compound	space group	case	method	remark	substitutional energy [eV]
CrIr5	P4/mmm	Ni substituting for Ir (site 2 of 3), 1 in 45	hybrid DFT (HSE06)	-	0.15
LaBiTe	#62	Sr_La defect, 1/8 substitution	DFT-PBEsol	-	0.74
InGaSe₂	#160	Al_Ga defect (site 1 of 2), 1/8 substitution	r2SCAN+D3(BJ)	-	-0.33
AgHg2BSe4	I-4	K substituting for Ag, 1 in 4	r2SCAN+D3(BJ)	doubtful: it includes the strain energy of another functional's geometry	-0.97
chalcopyrite silver aluminium selenide	-	O_Se defect, 1/16 substitution	optB86b-vdW	doubtful: it includes the strain energy of another functional's geometry	-2.42
Hf₂PSe₂	#166	Zr_Hf defect, 1/14 substitution	r2SCAN+D3(BJ)	-	-0.21
RhPd₃	#139	Pt_Pd defect (site 1 of 2), 1/24 substitution	hybrid DFT (HSE06)	doubtful: it includes the strain energy of another functional's geometry	-0.10
Pd7SnP2Te2	I4/mmm	Sb substituting for Te, 1 in 4	mBEEF	doubtful: it includes the strain energy of another functional's geometry	0.11
La₂CoPd₃Ge₄	#99	Y_La defect (18-fold site), 1/8 substitution	DFT (r2SCAN)	-	0.13
V₂PtSi₂	#127	Hf_V defect, 1/12 substitution	vdW-DF-cx	doubtful: it includes the strain energy of another functional's geometry	-0.77
Mo₂CrMn₃	#166	Ni_Cr defect, 1/4 substitution	DFT (r2SCAN)	-	-0.26
Co2Si-type Pd₂Sn	-	Ti_Sn defect, 1/8 substitution	hybrid DFT (HSE06)	-	0.07
Zr₅Ge₃N	#193	C_N defect, 1/4 substitution	hybrid DFT (HSE06)	-	1.80
D022 TaAl3	I4/mmm	Pd substituting for Al (site 2 of 2), 1 in 27	r2SCAN+D3(BJ)	doubtful	-0.25
BaIr₂Sn₂	#67	Pt_Ir defect (4-fold site), 1/12 substitution	PET-OMat-S (machine-learned potential)	-	-0.68
CsCl-type RuSi	Pm-3m	Li substituting for Si, 1 in 16	DFT-PBEsol	doubtful	-0.03